* oxygen interstitial (O_i) in low-density amorphous InGaZnO4, density 5.24 g/cc, at a site where it rests at charge 0 as a peroxide ion, with O bonded to Ga at 1.91 Å, Ga at 1.95 Å, and O bonded to In at 2.17 Å: HSE (remark: a learned potential made the glass; not checked against measurements, and a related check on crystals missed; a single hole may be bound too weakly; one site in one model; a lower form of another sort isn't counted) transition level below conduction band (0/-1) 0.63 eV, transition level below conduction band (-1/-2) 1.32 eV, transition level above valence band (0/-1) 1.96 eV, transition level above valence band (-1/-2) 1.27 eV
* one layer of pseudomorphic Nb on Mo(110): r2SCAN+rVV10 (remark: the added element's arrangement is assumed) d-band centre of top-layer Nb relative to the Fermi level 0.77 eV
* hydroxylated (101) face of α-cristobalite SiO2 with 4.9 OH nm⁻² present as single silanols, band of the rock of CH3 bonded to N (the 3rd highest in wavenumber of 3 such; 2 modes per cell) at the reacting site after the step O-H* + Mo(NtBu)2(NMe2)2 → O-Mo(NtBu)2(NMe2)* + HNMe2, 1.6 nm² cell: r2SCAN+rVV10 (remark: the product may have lower forms) share of the named motion in the band 73 %
* a-Ga2O3, O atom (bonded to 3 Ga; 2.49 Å from the defect) at interstitial H (charge -1; as H on metal; nearest metals Ga at 1.6 Å, Ga at 2.1 Å, Ga at 2.8 Å, Ga at 2.8 Å and Ga at 3.5 Å): r²SCAN (remark: such values missed their lab check; a learned potential made the glass; usually not the lowest form at this charge) quadrupole coupling C_Q of ¹⁷O 6.50 MHz, field-gradient asymmetry η 0.24
* the reaction C2H4* + O* → CH2CH* + OH* on Ru(10-15): rev-vdW-DF2 C-H distance in the transition state (breaking bond) 1.52 Å, H-O distance in the transition state (forming bond) 1.29 Å, magnitude of the transition state's imaginary frequency (rigid slab) 1619 cm-1, net Bader charge on the adsorbate in the transition state -0.92 e, zero-point correction to the forward barrier -0.14 eV
* a-HfF4, reaction Hf(acac)* + 3 F* → Hf vacancy + HfF3(acac)(g) at a top Hf atom (originally bonded to 6 F), 1.39 nm² cell: ωB97M-V//r2SCAN+rVV10 (remark: not checked against measurements; one site of one small amorphous model) desorption energy of the etch product 3.68 eV
* β-Si3N4(0001) with NH2 and NH coverages of 6.0 and 6.0 nm⁻², etch step (*N)2SnF2 + HCl(g) → (*N)SnClF2 + *NH (HCl breaking the Sn-N back bond; once the site has reacted with 1 HF; Sn in place of the reacting Si atom; the site also has a dative bond to *NH2), 1.50 nm² cell: HSE06-D3(BJ)//r2SCAN+rVV10 computed gap of the thin slab with its surface states (before the step) 4.42 eV, highest occupied level of the slab (before the step, relative to vacuum) -5.31 eV, lowest unoccupied level of the slab (before the step, relative to vacuum) -0.89 eV, computed gap of the thin slab with its surface states (with the products adsorbed) 3.29 eV
* Ru(0001) (bare) versus SiOCH, represented by methylated amorphous SiO2 with 2.8 Si–CH3 and 1.4 OH per nm², initial uptake of bis(ethylcyclopentadienyl)ruthenium after the inhibitor 1,2-ethanedithiol (100 Pa; a layer with a one-molecule gap in each cell wherever it stays), precursor at 10 Pa: transition-state theory on r2SCAN+rVV10 (no better than guessing on published processes) (remark: this method missed its lab check on sticking probabilities; first steps on ideal surfaces, not a film's selectivity; one patch of a glass that a learned potential made; the limits are for a further step that takes 1 s or no time; the slab may have a lower form; this approach missed its lab check on selectivity; uptake on Ru(0001) may be too high; uptake on SiOCH may be too high) lower limit of log10 of the uptake rate on Ru(0001) over that on SiOCH (150 °C) 18.8, upper limit of log10 of the uptake rate on Ru(0001) over that on SiOCH (150 °C) 22.8
* alpha-Al2O3 (No. 167), Rh at the Al position, in its lowest form at each charge: HSE (remark: not checked against measurements) relaxation volume (charge 0) 5.4 Å³, slope of the formation energy with tensile biaxial strain in the (001) plane (charge 0) -137 meV/%, slope of the formation energy with tensile strain under uniaxial stress along [100] (charge 0) -48 meV/%
* gas-phase ligand exchange MoH2Cp2 + Zn(C2H5)2 → MoH(C2H5)Cp2 + ZnH(C2H5): transition-state theory with Eckart tunneling on ωB97M-V//ωB97X-D3(BJ) (remark: not checked against measurements; part of the path wasn't followed, so the barrier may be higher) log10 of the rate constant in cm³ molecule⁻¹ s⁻¹ (100 °C, high-pressure limit) -38.5, log10 of the rate constant in cm³ molecule⁻¹ s⁻¹ (200 °C, high-pressure limit) -33.8, log10 of the rate constant in cm³ molecule⁻¹ s⁻¹ (300 °C, high-pressure limit) -30.7, log10 of the rate constant in cm³ molecule⁻¹ s⁻¹ (400 °C, high-pressure limit) -28.5
* gas-phase dissociative ionization e⁻ + 1-C6H12 → CH2CHCH2CH2⁺ (rearranged) + C2H5 + 2 e⁻, parent molecule: 1-hexene: ωB97M-V//ωB97X-D3(BJ) thermochemical threshold energy at 0 K 10.28 eV
* ordinary bond between two Si atoms close to where nitrided SiO2 meets the (001) face of silicon, 1.2 Å into the Si from interface 1, total charge 0, reaction: Si-Si + NH3 → Si-NH2 + H-Si: r2SCAN + harmonic transition-state theory (remark: one path at one site in one model; only H's modes are counted; no tunnelling; not checked against measurements) kinetic isotope effect on the forward rate, hydrogen over deuterium (at 125 °C) 5.4, kinetic isotope effect on the forward rate, hydrogen over deuterium (at 400 °C) 2.8, kinetic isotope effect on the reverse rate, hydrogen over deuterium (at 125 °C) 2.0, kinetic isotope effect on the reverse rate, hydrogen over deuterium (at 400 °C) 1.6
* Ba-substituted perovskite SrTiO3 (3 Ba on Sr sites per 4 formula units), lowest arrangement found, (001) film at -2% biaxial strain, space group P4mm, pseudocubic axes a ≤ b, single domain at 0 K and fixed strain: r2SCAN+rVV10 with PBEsol's Born charges and ε∞ (remark: this method missed its lab check; for one orientation of the dopants; the cell is polar, so this may be a frozen ferroelectric's response; omits the quantum motion that keeps real SrTiO3 non-polar) mean static permittivity 110, static permittivity normal to the film 24.9, static permittivity along a 153, static permittivity along b 153, static permittivity along c 24.9
* non-crystalline In–Ga–Zn oxide with [In]:[Ga]:[Zn] = 4:1:1, O atom (neighbours Zn at 2.05 Å (which has 6 O), In at 2.11 Å (5 O), In at 2.15 Å (5 O), In at 2.25 Å (6 O)), defect-free, quenched sample 1, 1 eV broadening, energy scale calibrated to ZnO's measured peak: r2SCAN with a full core hole (remark: such values missed their lab check; a learned potential made the glass) onset of the O K-edge absorption (where the cross-section reaches 0.25 Mb) 531.90 eV, centroid of the O K-edge absorption (over 528 to 548 eV) 538.36 eV, peak energy of the O K-edge absorption (1st of 2 peaks) 534.0 eV, peak energy of the O K-edge absorption (2nd of 2 peaks) 536.9 eV
* wurtzite InN (P63mc), vacancy on In's site, charge -3, no free-carrier scattering, 1e20 defects/cm³, averaged over directions: HSE06 (partly with r2SCAN force constants) + T-matrix and Boltzmann transport (remark: the same calculation in r2SCAN missed its lab check on dopants that give free carriers; the defect's scattering is probably a little low; a lower structure may have been missed; this charge state may not be the stable one) lattice thermal conductivity at 300 K (free paths limited by boundaries to 20 nm) 7.83 W/(m K), lattice thermal conductivity at 300 K (free paths limited by boundaries to 100 nm) 13.6 W/(m K), lattice thermal conductivity at 300 K (free paths limited by boundaries to 1000 nm) 21.8 W/(m K)
* clean Si(100)-p(2×2) with buckled dimers, C atom (bonded to H and 2 C; one of 3 alike) of intact adsorbed aniline, coverage 0.85 per nm²: r2SCAN on r2SCAN+rVV10 geometries (remark: less sure, as electrons probably drifted into a level that the hole pulls down) Bader charge of C (with the core hole, counting its charge) -1.22 e, adsorbate's gain of Bader electrons with the core hole (which overstates the charge transfer) 0.34
* clean (100) surface of TiN, reaction BuSH → SBu* + H* (by S-H scission, on the surface's metal atoms; BuSH = butanethiol), 1.16 nm² cell: r2SCAN+rVV10 (remark: a structure isn't fully relaxed) Bader charge of the reacting S atom at the transition state -0.34 e, Bader charge of the reacting H atom at the transition state -0.22 e
* interstitial H in amorphous In-Ga-Zn oxide (In:Ga:Zn = 3:1:1), 168-atom sample no. 7, Fermi level at the conduction band minimum, against ½H2: r²SCAN (remark: a learned potential made the glass; not checked against measurements; the trap may ionise in a larger cell) formation energy at the most stable site (charge -1, as a hydroxyl beside two trapped electrons) 0.33 eV
* wurtzite OZn, Hf at the Zn position: HSE distance from the Hf atom to its nearest neighbour, O (charge +2) 1.95 Å, displacement of the Hf atom from the lattice site (charge +2) 0.05 Å
* reaction MoCl4* + SiI3* → MoCl3* + SiClI3* on the Si-terminated Mo3Si(110) surface: rev-vdW-DF2 (remark: this method missed its lab check) activation barrier from the separately adsorbed reactants 1.14 eV
* gaseous NEtMe, name: ethylmethylaminyl radical: ωB97M-V//ωB97X-D3(BJ) N 2p share of the orbital emptied by vertical ionization 74 %, H 1s share of the orbital emptied by vertical ionization 21 %, C 2p share of the orbital emptied by vertical ionization 4 %, root-mean-square radius of the orbital emptied by vertical ionization 1.4 Å
* parallel bilayer of InSe in AbbA AbbA stacking, under a vertical pressure of 0.5 GPa, sites lettered from the bottom, anions in capitals: optB86b-vdW (remark: not checked against measurements; sensitive to the choice of valence shells) energy (enthalpy) relative to AbbA BccB stacking 125.33 meV per unit cell, interlayer spacing between the facing atomic planes 3.652 Å
* Al2SiO5 (amorphous), reaction Si-O + NH3 → Si-NH2 + H-O of one molecule with one Si-O bond, at one 1.57 Å bond picked as typical, with the attacked Si bonded to 4 O, and the leaving O to 1 Si and 1 Al at an angle of 162° to the bond, before the molecule comes: r2SCAN+rVV10 (remark: a learned potential made the glass) Bader charge of the attacked Si 3.22 e, Bader charge of the leaving O -1.64 e
* substitutional nitrogen impurity (N_O) in amorphous In-Ga-Zn-O of composition In:Ga:Zn = 1:1:2, charge -1, as a nitride ion, with N bonded to Ga at 1.91 Å, Zn at 1.95 Å, Zn at 1.98 Å, In at 2.08 Å: r²SCAN (remark: a learned potential made the glass) highest harmonic wavenumber of the defect's atoms, with the host held 661 cm-1, Bader charge of that N -1.54 e
* encounter complex in the gas-phase protolytic reaction of ZrCl4 with N2H4 yielding Zr(NH2NH)Cl3 and HCl, singlet: ωB97X-D3(BJ) Zr-Cl distance (bond that the reaction breaks) 2.42 Å, Zr-Cl Mayer bond order (bond that the reaction breaks) 0.90, H-N distance (bond that the reaction breaks) 1.01 Å, H-N Mayer bond order (bond that the reaction breaks) 0.94, Zr-N distance (bond that the reaction forms) 2.35 Å, Zr-N Mayer bond order (bond that the reaction forms) 0.71
* the reaction NH* → H* + N* on Si-terminated TaSi2(10-12): harmonic transition-state theory on optB88-vdW//rev-vdW-DF2 (remark: the same calculation in rev-vdW-DF2 missed its lab check on barriers; the surface itself rearranges) log10 of the forward rate constant in s⁻¹ (200 °C) -1.3, log10 of the forward rate constant in s⁻¹ (300 °C) 1.3, log10 of the forward rate constant in s⁻¹ (400 °C) 3.1, log10 of the backward rate constant in s⁻¹ (300 °C, per site at unit coverages) 2.1
* non-crystalline In–Ga–Zn oxide with [In]:[Ga]:[Zn] = 3:1:2, Zn atom (bonded to 4 O; 3.76 Å from the defect) at an O vacancy holding one H (charge -1; as H on metal; the missing O was bonded to 1 In, 1 Ga and 2 Zn; nearest metals Zn at 1.9 Å, Ga at 1.9 Å, Zn at 2.4 Å, In at 3.2 Å and Ga at 3.4 Å): r²SCAN (remark: not checked against measurements; a learned potential made the glass; it may ionize in a larger cell; metals trap two of the electrons, and in HSE06 such forms are almost never as stable as charge +1; without the cell's charged background, about 0.2 eV higher per unit of positive charge; with the core hole its sign may differ) initial-state Zn 1s binding-energy shift (relative to its element's mean in the defect-free film) -0.04 eV, initial-state Zn 1s binding-energy shift (relative to the same atom without the defect) 0.15 eV
* gas-phase reaction AlH(CH3)F → Al(CH3) + HF: ωB97M(2)//PBE0-D3(BJ) (remark: the same calculation in ωB97M-V missed its lab check on main-group barriers) activation enthalpy at 298 K (one step) 331.0 kJ/mol
* wurtzite GaN, Sb at the N position, in its lowest form at each charge: HSE (remark: not checked against measurements) lowest principal value of the elastic dipole (positive if it expands the crystal) (charge +1, Fermi level at the valence band top) 25.2 eV, middle principal value of the elastic dipole (positive if it expands the crystal) (charge +1, Fermi level at the valence band top) 31.0 eV, highest principal value of the elastic dipole (positive if it expands the crystal) (charge +1, Fermi level at the valence band top) 31.5 eV
* WC-type NTa, B at the N position: r²SCAN (remark: not checked against measurements) relaxation volume 3.8 Å³, slope of the formation energy with tensile biaxial strain in the (001) plane -170 meV/%, slope of the formation energy with tensile strain under uniaxial stress along [100] -60 meV/%
* atomic H adsorbed on Cu(100), with half a layer of Cl in fourfold hollows (c(2×2)), coverage 0.99 per nm²: RPBE (remark: not checked against measurements) adsorption energy (negative if bound) -2.05 eV, adsorption energy (against half a free H2 molecule) 0.24 eV
* Al substituting for one Mo atom at a depth of 2.4 Å in Si-terminated hexagonal MoSi2(10-11): rev-vdW-DF2 (remark: this method missed its lab check on pure metals) substitution energy (Al taken from solid Al, Mo returned to solid Mo) 2.37 eV, segregation energy (from the like site 4.6 Å deep, negative if this site is favored) -0.51 eV